{"compound": "Pnma GeS(100) on Pnnm FeSe2(001)", "method": "r²SCAN+rVV10", "work per unit area to separate the interface into two free surfaces [J m⁻²]": 0.450, "minimum interfacial distance [angstrom]": 2.69, "interface dipole [eV]": -0.348}
{"compound": "F-43m GaN(100) on I4/mmm Ba2PbO4(001)", "method": "r²SCAN+rVV10", "work per unit area to separate the interface into two free surfaces [J m⁻²]": 2.72, "minimum interfacial distance [angstrom]": 1.82, "interface dipole [eV]": 1.61}
{"compound": "Pm-3m ScAl3(110) on P31c Ge3N4(10-10)", "method": "r²SCAN+rVV10", "remark": "this method failed a lab check: work of separation", "work per unit area to separate the interface into two free surfaces [J m⁻²]": 4.00}
{"compound": "cubic LaRh2(110)/cubic TiN(100) stack", "method": "r²SCAN+rVV10", "work per unit area to separate the interface into two free surfaces [J m⁻²]": 2.34, "minimum interfacial distance [angstrom]": 2.05, "ΔΦ (LaRh2 relative to TiN) [eV]": 1.06}
{"compound": "tetragonal Hf2Si(101)/cubic MgAg(100) stack, coincidence cell 3", "method": "r²SCAN+rVV10", "work per unit area to separate the interface into two free surfaces [J m⁻²]": 2.71, "minimum interfacial distance [angstrom]": 2.44, "ΔΦ (Hf2Si relative to MgAg) [eV]": -0.727}
{"compound": "orthorhombic Ni2Si(001)/cubic Laves phase MgCu2(100) stack", "method": "r²SCAN+rVV10", "work per unit area to separate the interface into two free surfaces [J m⁻²]": 3.42, "minimum interfacial distance [angstrom]": 2.34, "ΔΦ (Ni2Si relative to MgCu2) [eV]": 0.493}
{"compound": "zinc-blende BN(110)/cubic SrS(100) stack", "method": "r²SCAN+rVV10", "work per unit area to separate the interface into two free surfaces [J m⁻²]": 0.344, "minimum interfacial distance [angstrom]": 3.11, "interface dipole [eV]": 0.258}
{"compound": "P63/mmc Ti(0001) on P-6m2 WC(11-20)", "method": "r²SCAN+rVV10", "work per unit area to separate the interface into two free surfaces [J m⁻²]": 6.35, "minimum interfacial distance [angstrom]": 2.22, "ΔΦ (Ti relative to WC) [eV]": -0.00748}